| Compound | Symmetry | Method | Remark | Ratio of bulk modulus to shear modulus | Longitudinal elastic wave velocity (v_l) [km/s] | Transverse acoustic velocity [km/s] | Mean sound velocity v_m [km/s] | θ_Debye [K] | Minimum lattice thermal conductivity [W m⁻¹ K⁻¹] |
|---|---|---|---|---|---|---|---|---|---|
| Ba-Mg-Sn-Bi compound Ba2Mg4Sn3Bi | P-4m2 | r²SCAN | metallic, and in good metals electrons carry most of the heat | 1.67 | 3.72 | 2.15 | 2.38 | 229 | 0.46 |
| Sc8C3O | R-3m | r²SCAN | metallic, and in good metals electrons carry most of the heat | 1.59 | 7.16 | 4.19 | 4.65 | 538 | 1.3 |
| MgZn2Se3 | Cc | r²SCAN | - | 2.42 | 4.50 | 2.32 | 2.60 | 269 | 0.61 |
| PbAs2O6 | P-31m | r²SCAN | - | 2.09 | 5.68 | 3.07 | 3.42 | 437 | 1.2 |
| Tm2CuB4O10 | P21/c | r²SCAN | - | 1.71 | 7.47 | 4.29 | 4.76 | 686 | 2.1 |
| yttrium nickel ruthenium boride YNiRu2B | P4/mmm | r²SCAN | metallic, and in good metals electrons carry most of the heat | 1.93 | 6.10 | 3.38 | 3.76 | 466 | 1.2 |
| ordered ZnBr0.5Cl1.5 | Pmm2 | r2SCAN+rVV10 | - | 1.97 | 3.14 | 1.73 | 1.92 | 197 | 0.43 |
| SrMg2(AsO4)2 | P-1 | r²SCAN | - | 1.69 | 5.38 | 3.09 | 3.43 | 437 | 1.2 |